DFT results

Formula & Case & Method & Remark & Result \\
\hline
H-covered Ge(110) with one adatom bound to each topmost Ge & etch step (*Ge)(*GeH)GeF2 + HF(g) → (*GeH)GeF3 + *GeH (HF breaking the Ge-Ge back bond; once the site has reacted with 1 HF), A_cell = 1.36 nm² & transition-state theory on RPBE//r2SCAN+rVV10 & r2SCAN+rVV10 missed its lab check on barriers; a higher saddle may lie on the way & decadic logarithm of the barrier-crossing frequency per vacant site in s⁻¹ from the gas at 1 Torr and 25 °C -18.1; decadic logarithm of the barrier-crossing frequency per vacant site in s⁻¹ from the gas at 1 Torr and 250 °C -9.1; decadic logarithm of the barrier-crossing frequency per vacant site in s⁻¹ from the gas at 1 Torr and 600 °C -4.3; base-10 logarithm of the first-order rate constant in s⁻¹ for reaction of the adsorbed reactant at 25 °C -11.1 \\
bare Si(100), with buckled dimers (p(2×2)) & etch step CF3I(g) → CF3 (on 1 Si) + I (on 1 Si) (CF3I breaking its C-I bond), 1.18 nm² cell & transition-state theory on rev-vdW-DF2//r2SCAN+rVV10 & not checked against measurements & decadic logarithm of the barrier-crossing frequency per vacant site in s⁻¹ from the gas at 1 Torr and 600 °C 3.8; base-10 logarithm of the first-order rate constant in s⁻¹ for reaction of the adsorbed reactant at 25 °C 6.5; base-10 logarithm of the first-order rate constant in s⁻¹ for reaction of the adsorbed reactant at 250 °C 9.3; base-10 logarithm of the first-order rate constant in s⁻¹ for reaction of the adsorbed reactant at 600 °C 10.9 \\
α-cristobalite SiO2(101) with 4.9 single silanols per nm² & reaction O-SiH3* + iPrOH → O-SiH2(OiPr)* + H2 (co-reactant's ligand exchange; following O-H* + SiH3(NiPr2) → O-SiH3* + HNiPr2; the grafted Si is bonded to one O of the surface), 1.63 nm² cell & transition-state theory on RPBE//r2SCAN+rVV10 & r2SCAN+rVV10 missed its lab check on barriers; a higher saddle may lie on the way & log10 of the number of barrier crossings per second per free site from the gas at 1 Torr and 100 °C -17.6; log10 of the number of barrier crossings per second per free site from the gas at 1 Torr and 200 °C -14.1; log10 of the number of barrier crossings per second per free site from the gas at 1 Torr and 300 °C -11.7; log10 of the number of barrier crossings per second per free site from the gas at 1 Torr and 400 °C -10.1; log10 of the first-order rate constant in s⁻¹ for barrier crossing from the adsorbed state at 100 °C -9.3; log10 of the first-order rate constant in s⁻¹ for barrier crossing from the adsorbed state at 200 °C -5.0 \\
β-Si3N4(0001) slab covered with 6.0 F/nm² and 6.0 NH/nm² & etch step (*N)2(*NH)SiF + HF(g) → (*N)(*NH)SiF2 + *NH (HF breaking the Si-N back bond (to *N)), A_cell = 1.50 nm² & transition-state theory on rev-vdW-DF2//r2SCAN+rVV10 & r2SCAN+rVV10 missed its lab check on barriers & decadic logarithm of the barrier-crossing frequency per vacant site in s⁻¹ from the gas at 1 Torr and 25 °C -12.5; decadic logarithm of the barrier-crossing frequency per vacant site in s⁻¹ from the gas at 1 Torr and 250 °C -6.3; decadic logarithm of the barrier-crossing frequency per vacant site in s⁻¹ from the gas at 1 Torr and 600 °C -2.9; base-10 logarithm of the first-order rate constant in s⁻¹ for reaction of the adsorbed reactant at 25 °C -5.6 \\
hydroxylated Al2O3(0001) of the α phase, with 15.3 bridging OH groups per nm² & reaction O-Si(SiCl3)Cl2* + H2O → O-Si(SiCl3)Cl(OH)* + HCl (co-reactant's ligand exchange; following O-H* + Si2Cl6 → O-Si(SiCl3)Cl2* + HCl; the grafted Si is bonded to one O and two OH of the surface; SiCl3 = trichlorosilyl), A_cell = 1.37 nm² & transition-state theory on RPBE//r2SCAN+rVV10 & r2SCAN+rVV10 missed its lab check on barriers; the saddle may be that of another motion & log10 of the number of barrier crossings per second per free site from the gas at 1 Torr and 100 °C 2.0; log10 of the number of barrier crossings per second per free site from the gas at 1 Torr and 200 °C 2.1; log10 of the number of barrier crossings per second per free site from the gas at 1 Torr and 300 °C 2.2; log10 of the number of barrier crossings per second per free site from the gas at 1 Torr and 400 °C 2.3; log10 of the first-order rate constant in s⁻¹ for barrier crossing from the adsorbed state at 100 °C 7.2; log10 of the first-order rate constant in s⁻¹ for barrier crossing from the adsorbed state at 200 °C 8.3 \\
hydroxylated bixbyite In2O3(111), with 3.4 bridging OH per nm² & reaction O-SnI3* + H2O → O-SnI2(OH)* + HI (co-reactant's ligand exchange; following O-H* + SnI4 → O-SnI3* + HI; the grafted Sn is bonded to one O and one OH of the surface), 1.78 nm² cell & transition-state theory on ωB97M-V//r2SCAN+rVV10 & r2SCAN+rVV10 missed its lab check on barriers; a higher saddle may lie on the way; a lower path may exist; the barrier may be largely the molecule's release from another site; the products lie above the transition state & log10 of the number of barrier crossings per second per free site from the gas at 1 Torr, 200 °C -2.1; log10 of the number of barrier crossings per second per free site from the gas at 1 Torr, 300 °C -1.2; log10 of the number of barrier crossings per second per free site from the gas at 1 Torr, 400 °C -0.6; log₁₀ of the first-order rate constant for reaction from the adsorbed state, in s⁻¹, at 100 °C -5.8; log₁₀ of the first-order rate constant for reaction from the adsorbed state, in s⁻¹, at 200 °C -1.7; log₁₀ of the first-order rate constant for reaction from the adsorbed state, in s⁻¹, at 300 °C 0.9 \\
otherwise H-passivated diamond(001)-2×1 & reaction H(g) + SiH2Cl* → SiH2* + HCl(g) (abstraction by a radical) at a surface C atom, neighbouring C atom carrying H, lateral cell area 1.01 nm² & transition-state theory on HSE06-D3(BJ)//r2SCAN+rVV10 & r2SCAN+rVV10 missed its lab check on barriers & log10 of the number of barrier crossings per second per free site from the gas at 1 Torr, 700 °C 2.2; log10 of the number of barrier crossings per second per free site from the gas at 1 Torr, 900 °C 2.8; log10 of the number of barrier crossings per second per free site from the gas at 1 Torr, 1100 °C 3.2 \\
amorphous HfO2 with 6.7 × 10¹⁴ OH groups/cm² & reaction O-ZrCl3* + H2O → O-ZrCl2(OH)* + HCl (co-reactant's ligand exchange; following O-H* + ZrCl4 → O-ZrCl3* + HCl; the grafted Zr is bonded to one O and one OH of the surface), A_cell = 1.19 nm² & transition-state theory on RPBE//r2SCAN+rVV10 & r2SCAN+rVV10 missed its lab check on barriers; a higher saddle may lie on the way; one patch of a glass that a learned potential made; the barrier may be largely the molecule's release from another site; the saddle may be that of another motion & log10 of the number of barrier crossings per second per free site from the gas at 1 Torr and 200 °C -0.7; log10 of the number of barrier crossings per second per free site from the gas at 1 Torr and 300 °C 0.3; log10 of the number of barrier crossings per second per free site from the gas at 1 Torr and 400 °C 0.9; log10 of the first-order rate constant in s⁻¹ for barrier crossing from the adsorbed state at 100 °C 4.8; log10 of the first-order rate constant in s⁻¹ for barrier crossing from the adsorbed state at 200 °C 7.1; log10 of the first-order rate constant in s⁻¹ for barrier crossing from the adsorbed state at 300 °C 8.6 \\
Si0.5Ge0.5(100)(2×1) with two H per dimer (one on each atom) & etch step (*Ge)2(*SiH)Ge• + COF2(g) → (*Ge)2(*SiH)GeF + COF(g) (the dangling bond taking F from COF2), A_cell = 1.22 nm² & transition-state theory on r2SCAN+rVV10 & this method missed its lab check on barriers; one random arrangement of the alloy; semilocal DFT tends to lower or remove radicals' barriers & decadic logarithm of the barrier-crossing frequency per vacant site in s⁻¹ from the gas at 1 Torr and 25 °C -13.5; decadic logarithm of the barrier-crossing frequency per vacant site in s⁻¹ from the gas at 1 Torr and 250 °C -6.5; decadic logarithm of the barrier-crossing frequency per vacant site in s⁻¹ from the gas at 1 Torr and 600 °C -2.6; base-10 logarithm of the first-order rate constant in s⁻¹ for reaction of the adsorbed reactant at 25 °C -6.5; base-10 logarithm of the first-order rate constant in s⁻¹ for reaction of the adsorbed reactant at 250 °C 1.7 \\
(10-10) LaCl3 & ligand transfer Cl* + HCOOH → HCOO* + HCl, which hands HCOO to a top La atom (originally bonded to 8 Cl), 1.96 nm² slab cell & transition-state theory on HSE06-D3(BJ)//r2SCAN+rVV10 & r2SCAN+rVV10 missed its lab check on barriers & common logarithm of the reaction frequency per free site in s⁻¹ at 250 °C, gas supplied at 1 Torr -1.4; common logarithm of the reaction frequency per free site in s⁻¹ at 350 °C, gas supplied at 1 Torr -1.0; log10 of the first-order rate constant in s⁻¹ for reaction of the adsorbed reactant at 150 °C -2.7; log10 of the first-order rate constant in s⁻¹ for reaction of the adsorbed reactant at 250 °C 0.2; log10 of the first-order rate constant in s⁻¹ for reaction of the adsorbed reactant at 350 °C 2.2 \\
clean AlAs(001)-c(4×4)β & reaction Al(CH3)3(g) → Al(CH3)2* + CH3* (dissociative adsorption) at the two atoms of one dimer (bare As and bare As), dimer in the middle of its block, 1.28 nm² surface cell & transition-state theory on HSE06-D3(BJ)//r2SCAN+rVV10 & r2SCAN+rVV10 missed its lab check on barriers & log10 of the number of barrier crossings per second per free site from the gas at 1 Torr and 400 °C -4.0; log10 of the number of barrier crossings per second per free site from the gas at 1 Torr and 550 °C -3.1; log10 of the number of barrier crossings per second per free site from the gas at 1 Torr and 700 °C -2.4; log10 of the first-order rate constant in s⁻¹ for barrier crossing from the adsorbed state at 400 °C 1.4; log10 of the first-order rate constant in s⁻¹ for barrier crossing from the adsorbed state at 550 °C 3.3; log10 of the first-order rate constant in s⁻¹ for barrier crossing from the adsorbed state at 700 °C 4.6 \\
otherwise clean GaN(10-10), one Mg in the nearest like top site (not bonded to the site) & reaction NH3(g) + CH3* → NH2* + CH4(g) (exchange with a surface group; the molecule's H atom bonds to the surface group's C atom, and the rest of the molecule stays on the surface) at a surface Ga atom, neighbouring N atom carrying H, lateral cell area 1.32 nm² & transition-state theory on r2SCAN+rVV10 & not checked against measurements & log10 of the number of barrier crossings per second per free site from the gas at 1 Torr, 700 °C 2.2; log10 of the number of barrier crossings per second per free site from the gas at 1 Torr, 900 °C 2.3; log10 of the number of barrier crossings per second per free site from the gas at 1 Torr, 1100 °C 2.3; log₁₀ of the first-order rate constant for reaction from the adsorbed state, in s⁻¹, at 700 °C 5.6; log₁₀ of the first-order rate constant for reaction from the adsorbed state, in s⁻¹, at 900 °C 6.9; log₁₀ of the first-order rate constant for reaction from the adsorbed state, in s⁻¹, at 1100 °C 7.8 \\
bare Ni(100) & etch step HF(g) → F (on 2 Ni) + H (on 2 Ni) (HF breaking its H-F bond), 0.96 nm² cell & transition-state theory on RPBE//r2SCAN+rVV10 & not checked against measurements & common logarithm of the reaction frequency per free site in s⁻¹ at 25 °C, gas supplied at 1 Torr -3.9; common logarithm of the reaction frequency per free site in s⁻¹ at 250 °C, gas supplied at 1 Torr -0.9; common logarithm of the reaction frequency per free site in s⁻¹ at 600 °C, gas supplied at 1 Torr 0.8 \\
3C-SiC(001)-2×1, otherwise covered with H & reaction SiCl3CH3(g) → SiCl2CH3* + Cl* (dissociative adsorption) at the two atoms of one dimer (bare Si and bare Si), in-plane supercell area 1.52 nm² & transition-state theory on rev-vdW-DF2//r2SCAN+rVV10 & r2SCAN+rVV10 missed its lab check on barriers & log10 of the number of barrier crossings per second per free site from the gas at 1 Torr, 1100 °C 1.7; log10 of the number of barrier crossings per second per free site from the gas at 1 Torr, 1350 °C 1.6; log10 of the number of barrier crossings per second per free site from the gas at 1 Torr, 1600 °C 1.6; log₁₀ of the first-order rate constant for reaction from the adsorbed state, in s⁻¹, at 1100 °C 11.3; log₁₀ of the first-order rate constant for reaction from the adsorbed state, in s⁻¹, at 1350 °C 11.3 \\
clean Co(0001) & etch step SF6(g) → F (on 3 Co) + SF5 (on 2 Co), where the SF5 is held only through its F, with no bond from its S to the surface (SF6 breaking its S-F bond), 0.84 nm² slab cell & transition-state theory on RPBE//r2SCAN+rVV10 & not checked against measurements; a lower path may exist & common logarithm of the reaction frequency per free site in s⁻¹ at 25 °C, gas supplied at 1 Torr -7.4; common logarithm of the reaction frequency per free site in s⁻¹ at 250 °C, gas supplied at 1 Torr -2.5; common logarithm of the reaction frequency per free site in s⁻¹ at 600 °C, gas supplied at 1 Torr 0.3 \\
β-ZrF4(-111) slab & ligand transfer F* + Al(CH3)3 → CH3* + AlF(CH3)2, which hands CH3 to a top Zr atom (originally bonded to 6 F), 1.80 nm² slab cell & transition-state theory on rev-vdW-DF2//r2SCAN+rVV10 & r2SCAN+rVV10 missed its lab check on barriers; a higher saddle may lie on the way; a lower path may exist; the products lie above the transition state & common logarithm of the reaction frequency per free site in s⁻¹ at 150 °C, gas supplied at 1 Torr 2.5; common logarithm of the reaction frequency per free site in s⁻¹ at 250 °C, gas supplied at 1 Torr 2.0; common logarithm of the reaction frequency per free site in s⁻¹ at 350 °C, gas supplied at 1 Torr 1.7; log10 of the first-order rate constant in s⁻¹ for reaction of the adsorbed reactant at 150 °C 8.6; log10 of the first-order rate constant in s⁻¹ for reaction of the adsorbed reactant at 250 °C 9.4; log10 of the first-order rate constant in s⁻¹ for reaction of the adsorbed reactant at 350 °C 9.9 \\
hydroxylated β-Ga2O3(010), with 5.8 terminal OH and 5.8 bridging OH per nm² & reaction O-ZnMe* + H2O → O-Zn(OH)* + CH4 (co-reactant's ligand exchange; following O-H* + ZnMe2 → O-ZnMe* + CH4; the grafted Zn is bonded to one O and two OH of the surface), 1.37 nm² cell & transition-state theory on HSE06-D3(BJ)//r2SCAN+rVV10 & r2SCAN+rVV10 missed its lab check on barriers & log10 of the number of barrier crossings per second per free site from the gas at 1 Torr, 100 °C -3.9; log10 of the number of barrier crossings per second per free site from the gas at 1 Torr, 200 °C -2.8; log10 of the number of barrier crossings per second per free site from the gas at 1 Torr, 300 °C -2.1; log10 of the number of barrier crossings per second per free site from the gas at 1 Torr, 400 °C -1.6; log₁₀ of the first-order rate constant for reaction from the adsorbed state, in s⁻¹, at 100 °C -1.7; log₁₀ of the first-order rate constant for reaction from the adsorbed state, in s⁻¹, at 200 °C 1.3 \\